DFT results

Crystal; Symmetry; Functional; Volume [Å³ per atom]
lanthanum yttriate; R-3; WC; 15.7